DFT results

Calculations on CaLa4Cu6S10 (P-1) with r²SCAN + spin-orbit coupling yield a thermoelectric power of the undoped crystal along its second-best conducting axis at 900 K of -63 μV/K.

With r²SCAN + spin-orbit coupling, we obtain for rhombohedral K₄ZnAs₂ (#166) (remark: The undoped crystal's own electrons and holes change the coefficient by 10 μV/K or more up to 10¹⁸ per cm³ at 900 K, and the second set's often at heavier doping and lower temperature too. Those values hang on the gap, and on giving electrons and holes the same relaxation time. r2SCAN usually makes a gap too narrow. HSE06 gives these bands a gap of 1.41 eV) a thermoelectric power of the undoped crystal at 600 K of -862 μV/K.

Calculations on monoclinic GeIr₂Se₅ (#10) with HSE06 + spin-orbit coupling yield an intrinsic Seebeck coefficient along the direction of highest electrical conductivity at 600 K of -470 μV/K, a thermoelectric power of the undoped crystal along its second-best conducting axis at 600 K of -495 μV/K and a thermopower S at 600 K (undoped, direction of third-highest electrical conductivity) of 1066 μV/K.

Calculations on orthorhombic MgSn₂O₃ (#62) with r²SCAN + spin-orbit coupling yield an intrinsic c-axis thermopower at 600 K of -145 μV/K.